According to SCAN+rVV10, Zr2FeIr (space group P4/mmm, No. 123) (up-up-down spin configuration) (remark: doubtful) has an energy relative to the parallel start of 25.25 meV per Fe atom.

At the PBEsol level, Ba2Fe2O5 (space group P4/mmm) (spins 90° spiral) (remark: doubtful) shows an energy relative to the parallel start of 32.88 meV per Fe atom.

According to LDA, TaFeTe2 (space group P3m1, No. 156) (120° spiral spin structure) (remark: doubtful: it includes the strain energy of another functional's geometry) has an energy relative to the parallel start of -4.533 meV per Fe atom.